DFT results

HISS run on Si_db + O (site back-bonded to three Si) near the interface of a Si2N2O film on a Si(001) substrate, 1.0 Å from interface 2 on the Si side (remark: one site in one model; shallow levels aren't counted; a lower structure may be missing; the passivant also bonds to other atoms) finished: stable charge state throughout the Si band gap = -1 e
HSE06 run on O vacancy near the interface of HfO2/SiO2 on Si(001) (model 2), 2.6 Å deep in a-SiO2 from interface 1 (top (001) surface of Si) (remark: one site in one model; shallow levels aren't counted) finished: stable charge state throughout the Si band gap = 0.00 e
TASK run on interstitial O near the interfaces of the ZrO2/SiO2/Si(001) structure, 6.5 Å into the Si from interface 1, the upper (001) face of Si against SiO2, bonded to 2 Si at charge 0 (remark: one site in one model; shallow levels aren't counted) finished: stable charge state throughout the Si band gap = 0.00 e
HSE06 run on interstitial O in the SiO2/Si(001) interface region, 0.1 Å into the amorphous SiO2 from interface 1, bonded to 2 Si at charge 0 (remark: one site in one model; shallow levels aren't counted) finished: stable charge state throughout the Si band gap = 0.00 e
HISS run on Si on Al's site near the interface of Al2O3 on Si(001), 2.5 Å into amorphous Al2O3 from interface 2, the lower (001) face of Si against Al2O3, site bonded to 4 O (remark: one site in one model; shallow levels aren't counted; includes a wider rearrangement of the stack) finished: stable charge state throughout the Si band gap = 1 e
HSE06 run on Si vacancy with 2 added H atoms near the Si3N4/Si(001) interface, 1.2 Å from interface 1 on the Si side (remark: one site in one model; shallow levels aren't counted; includes a wider rearrangement of the stack) finished: stable charge state throughout the Si band gap = 0.00 e
r²SCAN run on interstitial O near the interface of Si4O5N2 on Si(001), 5.4 Å into the Si from interface 1, bonded to 2 Si at charge 0 (remark: one site in one model; shallow levels aren't counted) finished: stable charge state throughout the Si band gap = 0.00 e